Simulation summary

Within HSE06, LiAsTeO6 [P-31c] is found to have a calculated energy band gap of 4.7 eV. Within r²SCAN, the (10-12) surface plane of NaCaPt6Au2B2 [P6/mmm] is found to have a surface energy γ of 1.4 J/m². CaLaAsTe [P42/mmc] was studied in r2SCAN+rVV10, where its net magnetization equals 0.0 Bohr magnetons per atom. Within r2SCAN+rVV10, lead lutetium tantalate [R3] is found to have an average volume per atom of 14 Å³ per atom. LiMg2Hf4B12H [R3m] was studied in r²SCAN, where its ΔE_f equals -0.7 eV per atom. KSr2Ti2TaN6 [P4/nmm] was studied in r²SCAN, where its calculated energy band gap equals 0.7 eV. SrBeBiH [R-3m] was studied in r²SCAN, where its ρ_calc equals 6.09 g/cm^3 and its cohesive energy equals 3.10 eV per atom. LaIr2Si [I41/amd] was studied in r²SCAN, where its average volume per atom equals 19 Å³ per atom. P on S's site in Zn2Al2S5 [P21] was studied in r2SCAN, against HSE06's band edges, where its donor level below the CBM equals 3.69 eV, its acceptor level above the VBM equals 1.93 eV, its distance of the deepest charge transition level from the closer band edge equals 1.93 eV, its acceptor-related photoluminescence band maximum ħω_max equals 1.77 eV and its classical carrier capture barrier ΔE_b equals 1.38 eV. Within GW (G₀W₀@HSE06), Cu4Si4As4SeS3 [Pm] (start: HSE06) is found to have a calculated energy band gap of 1.2 eV. CrSb2O6 [C2/c] was studied in r2SCAN+U, where its bulk modulus equals 181 GPa. Within r²SCAN, Mn2Fe3GeSi2 [Cmcm] is found to have a site magnetic moment (max.) of 3.34 μB, a saturation magnetisation μ_0M_s of 1.44 T, a magnitude of the spin polarisation of the Fermi-level density of states of 19 % and an energetic preference for ferromagnetism over the lowest-lying alternative ordering of 18 meV per magnetic atom. indium(III) selenide [P31m] was studied in r2SCAN+rVV10, where its net magnetization equals 0.0 Bohr magnetons per atom. Zr30Ag5In12Ga [I422] was studied in r²SCAN, where its ΔE_f equals -0.3 eV per atom. The (11-1) surface plane of Pr2Co2Al [C2/c] was studied in RPBE (remark: on (11−1), nearest to Co), where its dissociative adsorption barrier of gas-phase N2 (RPBE) equals 0.17 eV. Within r²SCAN, NaNiSi2O6 [C2/c] is found to have a site magnetic moment (max.) of 1.99 μB, a saturation magnetisation μ_0M_s of 0.00 T and an energetic preference for ferromagnetism over the lowest-lying alternative ordering of -32 meV per magnetic atom. Within r²SCAN, Zn5S3F4 [C2221] is found to have a clamped-ion permittivity ε_∞ computed with the r2SCAN functional of 4.13. The (010) surface plane of Ti2GeSe [Pmma] was studied in r2SCAN+rVV10, where its work function φ equals 4.0 eV. Within r2SCAN+U, MnGe7V8O32 [Fmm2] is found to have a bulk modulus of 257 GPa. Within r²SCAN, Li2PuGe2 [I4/mmm] is found to have an average volume per atom of 19 Å³ per atom. Within r2SCAN+rVV10, Be2PoTe [Pmc21] is found to have an average volume per atom of 24 Å³ per atom. BiCuO2 [P21/m] was studied in optB86b-vdW, where its average volume per atom equals 16 Å³ per atom. Within HSE06, yttrium oxide [R-3c] is found to have a calculated energy band gap of 6.0 eV. As measured, Y2O3 (Ia-3) has a band gap of 5.6 eV (approximate). Fe5As2Te2 [P42/m] was studied in r²SCAN, where its ΔE_f equals 0.0 eV per atom. Th4N5 [R3m] (ISPIN = 1) was studied in r2SCAN+D4, where its average volume per atom equals 17 Å³ per atom. ordered Mg0.25Zn0.75Te0.25S0.75 [P3m1] was studied in HSE06, where its calculated energy band gap equals 1.3 eV. CuZnBeAlTe4 [I-4] was studied in r2SCAN+rVV10, where its bulk modulus equals 58 GPa. CuBeGaSe3 [Cm] was studied in HSE06, where its ΔE_f equals -0.7 eV per atom. The (10-14) surface plane of BiGeSe2I [P63mc] was studied in r2SCAN+D4, where its surface energy γ equals 0.3 J/m². Within HSE06+D3, (C3AsN3F8)3(C3AsN3IF7) [P1] is found to have an average volume per atom of 14 Å³ per atom. KIr2O4 [Pmmn] was studied in r²SCAN (remark: the magnetic order is undecided), where its net magnetization equals 0.1 Bohr magnetons per atom. Within the study of a magnetic slab (r2SCAN), RbMnZnAs2 [P42/mmc] is found to have a calculated bandgap E_g of the non-metallic spin channel at the surface of 1.53 eV.